DFT results

| Crystal | System | Method | Remark | Result |
|---|---|---|---|---|
| aqueous cleavage of the Sb-O bond of Sb(OH)2-OSb(OH)2 (a cluster model of the native oxide of a III-V compound of Sb) by acid hydrolysis with H3O⁺ | 3 extra explicit H2O, [etchant] = 1 M, associative alternative to the lowest pathway found | ωB97M-V/SMD//B3LYP-D4 | this method missed its lab check; rough, as a constrained structure stands in for a saddle; probably too high, as the hydronium must stay beside the bond | ΔG‡ at 25 °C (maximum rise in G from the reactants or any prior minimum) 26.5 kJ/mol |
| the aqueous oxidation of the Si-Si bond of Si(OH)3-SiH3 (a cluster model of silicon) by H2O2 with HCl | 3 further explicit waters, etchant at 1 mol/L, its parts already together, multistep oxidation | PBE0-D3(BJ)/SMD//B3LYP-D4 | this method missed its lab check | ΔG‡ at 25 °C (maximum rise in G from the reactants or any prior minimum) 74.7 kJ/mol; base-10 logarithm of the per-bond Eyring rate in s⁻¹ at 25 °C and a pre-associated etchant concentration of 1 mol L⁻¹ -0.3 |
| reaction Si(SiH3)(OH)2-SiH3 + H2F3⁻ (Si-Si cleavage, aqueous, Si cluster model) | 3 extra explicit H2O, [etchant] = 1 M, associative alternative to the lowest pathway found | PBE0-D3(BJ)/SMD//B3LYP-D4 | this method missed its lab check | ΔG‡ at 25 °C (maximum rise in G from the reactants or any prior minimum) 61.5 kJ/mol |
| aqueous cleavage of the Si-O bond of Si(CH(CH3)2)(OH)2-OSiH3 (a cluster model of a low-k film or a silane's monolayer) by OH⁻ | 3 added explicit waters, c(etchant) = 1 mol/L, along the associative path | LC-ωPBE-D3(BJ)/SMD//B3LYP-D4 | this method missed its lab check | ΔG‡ at 25 °C (maximum rise in G from the reactants or any prior minimum) 61.4 kJ/mol; log10 k (Eyring, per bond, k in s⁻¹, 25 °C, 1 M etchant) 2.0 |
| Si(NH2)-NH + H3PO4 reaction (aq, Si–N cleavage, corner site of the Si4(NH)6 cage model of silicon nitride, other corners bearing H) | 3 extra explicit H2O, [etchant] = 1 M, associative alternative to the lowest pathway found | ωB97M-V/C-PCM//B3LYP-D4 | this method missed its lab check; ωB97M-V's Si-N barriers are far below those from measured etch rates | ΔG‡ at 25 °C (maximum rise in G from the reactants or any prior minimum) 25.0 kJ/mol |
| Si–Si bond-breaking reaction of HF2⁻ with SiH3-SiH3, a cluster model for silicon, in water | 3 added explicit waters, c(etchant) = 1 mol/L, along the associative path | LC-ωPBE-D3(BJ)/SMD//B3LYP-D4 | this method missed its lab check | ΔG‡ at 25 °C (maximum rise in G from the reactants or any prior minimum) 113.1 kJ/mol; log10 k (Eyring, per bond, k in s⁻¹, 25 °C, 1 M etchant) -7.0 |
| aqueous-phase scission of the silicon–oxygen bond in Si(OSiH3)3-OSiH3 (a molecular model for SiO2) by H3PO4 | 3 extra explicit H2O, [etchant] = 1 M, associative alternative to the lowest pathway found | PBE0-D3(BJ)/SMD//B3LYP-D4 | this method missed its lab check | ΔG‡ at 25 °C (maximum rise in G from the reactants or any prior minimum) 77.6 kJ/mol |
| the aqueous cleavage of the Si-N bond of Si(NHSiH3)2F-NHSiH3 (a cluster model of silicon nitride) by water (helped by H2PO4⁻) | 3 further explicit waters, etchant at 1 mol/L, associative path | ωB97M-V/C-PCM//B3LYP-D4 | this method missed its lab check; ωB97M-V's Si-N barriers are far below those from measured etch rates | ΔG‡ at 25 °C (maximum rise in G from the reactants or any prior minimum) 52.8 kJ/mol; log10 k (Eyring, per bond, k in s⁻¹, 25 °C, 1 M etchant) 3.5 |
| reaction Si(SiH3)(OH)F-SiH3 + HF2⁻ (Si-Si cleavage, aqueous, Si cluster model) | 3 extra explicit H2O, [etchant] = 1 M, associative alternative to the lowest pathway found | PBE0-D3(BJ)/SMD//B3LYP-D4 | this method missed its lab check | ΔG‡ at 25 °C (maximum rise in G from the reactants or any prior minimum) 61.5 kJ/mol |
| aqueous cleavage of the Ge-Si bond of Ge(OSiH3)2(SiH3)-SiH3 (a cluster model of SiGe under its native oxide) by water | in neat water with 3 additional explicit waters, direct route without adduct formation | ωB97M-V/C-PCM//B3LYP-D4 | this method missed its lab check; ωB97M-V's barriers for Ge and SiGe are far above those from measured etch rates | ΔG‡ at 25 °C (maximum rise in G from the reactants or any prior minimum) 171.1 kJ/mol; per-bond log10 TST rate (rate in s⁻¹) in water alone at T = 25 °C -17.2 |
| oxidation of the Si-Si bond in the silicon cluster model SiH2(OH)-SiH2F by H2O2 in aqueous solution | extra explicit H2O: 3, etchant: 1 mol/L, path: alternative to lowest found, mechanism: multistep oxidation | ωB97M-V/C-PCM//B3LYP-D4 | this method missed its lab check | ΔG‡ at 25 °C (maximum rise in G from the reactants or any prior minimum) 96.6 kJ/mol |
| breaking of the Si-Ge bond in a cluster model of SiGe, SiH(SiH3)2-GeH3, on reaction with OH⁻ in the aqueous phase | with 3 extra explicit water molecules and 1 M etchant, via a direct route with no adduct, other than the lowest route identified | PBE0-D3(BJ)/SMD//B3LYP-D4 | this method missed its lab check; ωB97M-V's barriers for Ge and SiGe are far above those from measured etch rates | ΔG‡ at 25 °C (maximum rise in G from the reactants or any prior minimum) 68.1 kJ/mol |
| aqueous oxidation of the Si-Si bond of Si(OH)-Si across the dimer of a nine-atom cage cut from Si(100) and capped with H (a cluster model of silicon) by HO2⁻ | explicit solvation by 3 extra waters, 1 molar etchant, oxidation in more than one elementary step | ωB97M-V/SMD//B3LYP-D4 | this method missed its lab check | ΔG‡ at 25 °C (maximum rise in G from the reactants or any prior minimum) 33.9 kJ/mol; log10 k (Eyring, per bond, k in s⁻¹, 25 °C, 1 M etchant) 6.9 |
| H3O⁺-assisted hydrolysis of Ga(OH)2(H2O)–PH2 (a cluster mimicking GaP) at the Ga–P bond in water | 4 extra explicit H2O, [etchant] = 1 M, hydrolysis pathway | r2SCAN-D4/SMD//B3LYP-D4 | this method missed its lab check; the metal has fewer neighbors than in many solids, so may react far more easily than its film; the metal may hold too few waters; ωB97M-V's barriers on metals are below measured ones | ΔG‡ at 25 °C (maximum rise in G from the reactants or any prior minimum) 54.1 kJ/mol; log10 k (Eyring, per bond, k in s⁻¹, 25 °C, 1 M etchant) 3.3 |
| the aqueous cleavage of the B-F bond of [B(OH)F2-F]⁻ by water (helped by HF) | 3 further explicit waters, etchant at 1 mol/L, an alternative to the lowest path found, direct path with no adduct | r2SCAN-D4/SMD//B3LYP-D4 | this method missed its lab check | ΔG‡ at 25 °C (maximum rise in G from the reactants or any prior minimum) 88.1 kJ/mol |
| reaction of HF2⁻(aq) with the silicon nitride model cage Si4(NH)6 that breaks the Si–N bond of Si(NH2)-NH at one corner (remaining corners terminated with H) | 3 extra explicit H2O, [etchant] = 1 M, associative alternative to the lowest pathway found | ωB97M-V/C-PCM//B3LYP-D4 | this method missed its lab check; ωB97M-V's Si-N barriers are far below those from measured etch rates | ΔG‡ at 25 °C (maximum rise in G from the reactants or any prior minimum) 59.1 kJ/mol |
| the aqueous cleavage of the Si-O bond of Si(OPO(OH)2)(OSiH3)2-OSiH3 (a cluster model of SiO2) by HF2⁻ | 3 further explicit waters, etchant at 1 mol/L, an alternative to the lowest path found, associative path | PBE0-D3(BJ)/SMD//B3LYP-D4 | this method missed its lab check | ΔG‡ at 25 °C (maximum rise in G from the reactants or any prior minimum) 35.3 kJ/mol |
| the aqueous cleavage of the Si-N bond of Si(NH2)2F-NHSiH3 (a cluster model of silicon nitride) by water (helped by NH3) | 3 further explicit waters, etchant at 1 mol/L, an alternative to the lowest path found, associative path | r2SCAN-D4/SMD//B3LYP-D4 | this method missed its lab check; ωB97M-V's Si-N barriers are far below those from measured etch rates | ΔG‡ at 25 °C (maximum rise in G from the reactants or any prior minimum) 50.5 kJ/mol |
| aqueous cleavage of the Si-H bond of Si(OSiH3)3-H (a cluster model of silicon's native oxide) by HF with H3O⁺ | 3 additional explicit water molecules, 1 M preassociated etchant, associative pathway | r2SCAN-D4/SMD//B3LYP-D4 | this method missed its lab check | ΔG‡ at 25 °C (maximum rise in G from the reactants or any prior minimum) 83.5 kJ/mol; base-10 logarithm of the per-bond Eyring rate in s⁻¹ at 25 °C and a pre-associated etchant concentration of 1 mol L⁻¹ -1.8 |
| rupture of the B–O linkage in [B(OH)3-OSiH3]⁻, a molecular cluster model of borosilicate glass, on reaction with HF2⁻ under aqueous conditions | extra explicit H2O: 3, etchant: 1 mol/L, mechanism: dissociative | r2SCAN-D4/SMD//B3LYP-D4 | this method missed its lab check; continuum solvation is poor at so high a charge | ΔG‡ at 25 °C (maximum rise in G from the reactants or any prior minimum) 34.8 kJ/mol; log10 k (Eyring, per bond, k in s⁻¹, 25 °C, 1 M etchant) 6.7 |
| neutral Si–Ge bond hydrolysis in SiH2F–GeH3 (SiGe cluster model) in water | associative pathway in pure water, 3 extra explicit H2O | r2SCAN-D4/SMD//B3LYP-D4 | this method missed its lab check; ωB97M-V's barriers for Ge and SiGe are far above those from measured etch rates | ΔG‡ at 25 °C (maximum rise in G from the reactants or any prior minimum) 65.4 kJ/mol; per-bond log10 TST rate (rate in s⁻¹) in water alone at T = 25 °C 1.3 |
| Ge-Si bond oxidation by H2O2 + HF in water (SiGe, cluster model Ge(SiH3)(OH)2-SiH3) | +3 explicit H2O, [preassociated etchant] = 1 M, stepwise oxidation | LC-ωPBE-D3(BJ)/SMD//B3LYP-D4 | this method missed its lab check; ωB97M-V's barriers for Ge and SiGe are far above those from measured etch rates | ΔG‡ at 25 °C (maximum rise in G from the reactants or any prior minimum) 96.3 kJ/mol; base-10 logarithm of the per-bond Eyring rate in s⁻¹ at 25 °C and a pre-associated etchant concentration of 1 mol L⁻¹ -4.1 |
| breaking of the Ti-O bond in a cluster model of TiO2, Ti(OH)3-OTi(OH)3, on reaction with H2PO4⁻ in the aqueous phase | 3 further explicit waters, etchant at 1 mol/L, a second alternative to the lowest path found, a path on which the metal first binds the new group | LC-ωPBE-D3(BJ)/SMD//B3LYP-D4 | this method missed its lab check; the metal has fewer neighbors than in many solids, so may react far more easily than its film; the metal may hold too few waters; ωB97M-V's barriers on metals are below measured ones; forms with a further bridge, which can be much lower, were left out | ΔG‡ at 25 °C (maximum rise in G from the reactants or any prior minimum) 56.7 kJ/mol |
| the aqueous oxidation of the Ge-H bond of Ge(SiH3)2F-H (a cluster model of SiGe) by HO2⁻ | 3 further explicit waters, etchant at 1 mol/L, multistep oxidation | LC-ωPBE-D3(BJ)/SMD//B3LYP-D4 | this method missed its lab check; ωB97M-V's barriers for Ge and SiGe are far above those from measured etch rates | ΔG‡ at 25 °C (maximum rise in G from the reactants or any prior minimum) 139.2 kJ/mol; log10 k (Eyring, per bond, k in s⁻¹, 25 °C, 1 M etchant) -11.6 |
| the aqueous cleavage of the Ge-S bond of Ge(OH)3-SGeH3 (a cluster model of sulfur-passivated germanium) by F⁻ | 3 further explicit waters, etchant at 1 mol/L, associative path | PBE0-D3(BJ)/SMD//B3LYP-D4 | this method missed its lab check | ΔG‡ at 25 °C (maximum rise in G from the reactants or any prior minimum) 44.5 kJ/mol; log10 k (Eyring, per bond, k in s⁻¹, 25 °C, 1 M etchant) 5.0 |
| aqueous-phase scission of the silicon–oxygen bond in Si(OH)3-OSi(OH)3 (a molecular model for SiO2) by H2SO4 | 3 additional explicit water molecules, 1 M preassociated etchant, associative pathway | PBE0-D3(BJ)/SMD//B3LYP-D4 | this method missed its lab check | ΔG‡ at 25 °C (maximum rise in G from the reactants or any prior minimum) 61.6 kJ/mol; base-10 logarithm of the per-bond Eyring rate in s⁻¹ at 25 °C and a pre-associated etchant concentration of 1 mol L⁻¹ 2.0 |
| Si–C bond-breaking reaction between H2O and the organosilicate low-k model compound Si(OH)3-CH3 in the aqueous phase | associative pathway in pure water, 3 extra explicit H2O | ωB97M-V/SMD//B3LYP-D4 | this method missed its lab check | ΔG‡ at 25 °C (maximum rise in G from the reactants or any prior minimum) 207.9 kJ/mol; per-bond log10 TST rate (rate in s⁻¹) in water alone at T = 25 °C -23.6 |
| the aqueous cleavage of the Si-C bond of Si(OSiH3)2(OH)-CH3 (a cluster model of a low-k organosilicate) by HF | 3 further explicit waters, etchant at 1 mol/L, an alternative to the lowest path found, associative path | ωB97M-V/C-PCM//B3LYP-D4 | this method missed its lab check | ΔG‡ at 25 °C (maximum rise in G from the reactants or any prior minimum) 180.4 kJ/mol |
| the aqueous cleavage of the Si-H bond of Si(BH3⁻)(SiH3)(OH)-H (a cluster model of silicon with boron) by F⁻ | 3 further explicit waters, etchant at 1 mol/L, associative path | r2SCAN-D4/SMD//B3LYP-D4 | this method missed its lab check; continuum solvation is poor at so high a charge | ΔG‡ at 25 °C (maximum rise in G from the reactants or any prior minimum) 103.3 kJ/mol; log10 k (Eyring, per bond, k in s⁻¹, 25 °C, 1 M etchant) -5.3 |
| the aqueous cleavage of the Si-N bond of Si(NH2)(OH)2-NH2 (a cluster model of silicon nitride) by acid hydrolysis with H3O⁺ | 3 further explicit waters, etchant at 1 mol/L, associative path | PBE0-D3(BJ)/SMD//B3LYP-D4 | this method missed its lab check; ωB97M-V's Si-N barriers are far below those from measured etch rates | ΔG‡ at 25 °C (maximum rise in G from the reactants or any prior minimum) 32.9 kJ/mol; log10 k (Eyring, per bond, k in s⁻¹, 25 °C, 1 M etchant) 7.0 |
| Si(OSiH3)2(CH3)–OSiH3 + H3PO4 (aqueous Si–O cleavage, low-k organosilicate cluster model) | 3 added explicit waters, c(etchant) = 1 mol/L, along the associative path | PBE0-D3(BJ)/SMD//B3LYP-D4 | this method missed its lab check | ΔG‡ at 25 °C (maximum rise in G from the reactants or any prior minimum) 87.6 kJ/mol; log10 k (Eyring, per bond, k in s⁻¹, 25 °C, 1 M etchant) -2.6 |
| the aqueous cleavage of the Si-C bond of Si(CH2SiH3)2(OH)-CH2SiH3 (a cluster model of SiC or SiCO) by OH⁻ | 3 further explicit waters, etchant at 1 mol/L, associative path | ωB97M-V/SMD//B3LYP-D4 | this method missed its lab check | ΔG‡ at 25 °C (maximum rise in G from the reactants or any prior minimum) 118.5 kJ/mol; log10 k (Eyring, per bond, k in s⁻¹, 25 °C, 1 M etchant) -8.0; log10 of the bimolecular Eyring rate constant per bond (L mol⁻¹ s⁻¹, 25 °C, dilute limit) -7.4 |